Simulation summary

compound  space group  case  functional  remark  result
LaTi2O5F  Pnma  -  r2SCAN meta-GGA  with a line 95% as strong at 187 cm⁻¹  strongest Raman line between 120 and 400 cm⁻¹ 251 cm⁻¹
Sb3AsO6  P-1  window: 120 400  r2SCAN+rVV10  -  strongest Raman line between 120 and 400 cm⁻¹ 283 cm⁻¹; scattering efficiency of the strongest Raman line between 120 and 400 cm⁻¹ 783.2 10⁻⁹ per cm and steradian; scattering efficiency of all the Raman lines between 120 and 400 cm⁻¹, longitudinal ones aside 1529.8 10⁻⁹ per cm and steradian; share of the strongest Raman line between 120 and 400 cm⁻¹ in the spectrum's area 28 %; highest vibration at Γ, without the longitudinal shift 815 cm⁻¹